compound, symmetry, case, functional, remark, surface energy per unit area [J/m²]
WAgCu(110), I4mm, 13.5 Å film, HSE12, doubtful: it includes the strain energy of another functional's geometry, 1.88
Fe4ZnGa, C2/m, "(010) surface, 6.0 Å film", PET-OMat-S (machine-learned potential), -, 1.88
Ti4GeC2Bi(11-20), P-6m2, 4.7 Å film, PET-OMat-S (machine-learned potential), -, 1.73
AgCu5Zn4, P4/mmm, "(101) surface, 5.7 Å film", HSE12s, doubtful: it includes the strain energy of another functional's geometry, 1.23
Ba2Au, I4/mcm, "(100) surface, 7.8 Å film", r2SCAN, -, 0.23
Sc2InN3(001), Cmcm, 4.5 Å film, PBEsol, -, 1.09
Mg2PdAu8(001), C2/m, 18.6 Å film, r2SCAN, -, 1.13
Ga4SiO8(110), C2/m, 8.5 Å film, MACE-MPA-0 (machine-learned potential), -, 1.09
MgRhNiIn(110), F-43m, 4.4 Å film, r2SCAN+rVV10, -, 1.52
ordered Hg0.2Zn0.8S0.6Se0.4(100), Imm2, 7.9 Å film, BLYP+U, doubtful: it includes the strain energy of another functional's geometry, 0.23
Pd4BiAs3(010), Imm2, 18.0 Å film, TM, doubtful: it includes the strain energy of another functional's geometry, 1.29
Nb2CN(110), Cmc21, 8.2 Å film, HSE12s, doubtful: it includes the strain energy of another functional's geometry, 2.76
LiO(001), Pnma, 6.2 Å film, SevenNet-l3i5 (machine-learned potential), -, 0.60
RbTlI2(11-20), R3m, 7.4 Å film, HSE06, -, 0.14
LuCuCoP2(100), I-4m2, 7.5 Å film, PBEsol, -, 1.68
hollandite-type MnO2(110), -, 20.6 Å film, PET-OMat-S (machine-learned potential), not the ground state, 0.72
U2Co2In(100), P4/mbm, 14.6 Å film, LDA, doubtful: it includes the strain energy of another functional's geometry, 2.00
Ag5Cu2, I4/mmm, "(110) surface, 10.0 Å film", PBEsol, -, 1.22
BaIrSbO6(11-20), P312, 10.6 Å film, BLYP, doubtful: it includes the strain energy of another functional's geometry, 0.68
ordered In0.5Al0.5As0.5Sb0.5(100), Pmn21, 19.5 Å film, HSE06, -, 0.51
Pd3In, P63/mmc, "(0001) surface, 15.9 Å film", PBEsol, -, 1.43
CsGaBiH(11-20), P3m1, 11.3 Å film, HISS, doubtful: it includes the strain energy of another functional's geometry, 0.31
MgLaZn2In, I-4m2, "(100) surface, 8.8 Å film", r2SCAN, -, 1.09
Ti2NbCN2(100), I4mm, 6.1 Å film, BLYP, doubtful: it includes the strain energy of another functional's geometry, 2.45
Pt5P2(001), C2/c, 7.3 Å film, r2SCAN, -, 1.37
IrRh2Pt, R-3m, "(11-20) surface, 4.1 Å film", vdW-DF-cx, doubtful: it includes the strain energy of another functional's geometry, 3.23
In6GaSn2(100), C2/m, 12.4 Å film, HSE06, doubtful: it includes the strain energy of another functional's geometry, 0.44
ScBiSe(110), P4/nmm, 5.4 Å film, LDA, doubtful: it includes the strain energy of another functional's geometry, 0.58
SrSn4(110), Cmcm, 4.6 Å film, r2SCAN+SOC, doubtful: it includes the strain energy of another functional's geometry, 0.50
YScCS(11-20), R3m, 3.6 Å film, PBEsol, -, 1.35
YPtPdIn(110), F-43m, 7.1 Å film, PET-MAD-S 1.6 (machine-learned potential), -, 1.04
HfPdAs(10-10), P-62m, 17.2 Å film, PBEsol, -, 1.76